Simulation summary

vdW-DF3-opt2 run on rhombohedral InGa4As4Sb (R3m) (remark: doubtful: it includes the strain energy of another functional's geometry) finished: formation energy from the elements = -0.20 eV/atom
LDA run on tetragonal PbGeP2 (I-42d) finished: near-Fermi-level density of states (DOS, window half-width ≈ 0.4 eV) = 0.118 states/eV per atom
PET-MAD-S 1.6 (machine-learned potential) run on cubic K2CaMgF6 (Fm-3m) finished: atomic volume = 14.7 A^3/atom
PET-OMAD-S (machine-learned potential) run on tetragonal Nb4Mo (I4/m), -1% biaxial strain in the (001) plane finished: min. optical phonon freq. at Γ (imag. as negative) = 137.6 cm^-1
PBEsol run on monoclinic Al3N2As (Cm) finished: atomic volume = 13.9 A^3/atom
r2SCAN+rVV10 run on BaSrNb2O6 (Fm-3m), at 2.5 GPa finished: near-Fermi-level density of states (DOS, window half-width ≈ 0.2 eV) = 0.237 states/eV per atom
HSE06 run on rhombohedral CsSbTe2 (R3m) finished: calculated E_gap = 1.10 eV
LDA run on MgIrZn2 (I-4m2) finished: calculated E_gap = 0.00 eV
PBEsol run on orthorhombic Ba2Cu2In (Immm) finished: calculated E_gap = 0.00 eV
LDA run on tetragonal Pt2Cu (I4/mmm) finished: near-Fermi-level density of states (DOS, window half-width ≈ 0.2 eV) = 1.167 states/eV per atom, Fermi velocity averaged over the Fermi surface = 3.630 10⁵ m/s
r²SCAN run on tetragonal SrGaScS4 (P4/nbm) finished: atomic volume = 24.9 A^3/atom
HSE06 run on trigonal SrCa2F6 (P-31m) finished: calculated direct band gap = 8.816 eV